Compound & Symmetry & Functional & Calculated band-gap energy [eV] \\
\hline
rhombohedral ordered Cd0.5Mg0.5S & R3m, No. 160 & HSE06@PBE & 2.76 \\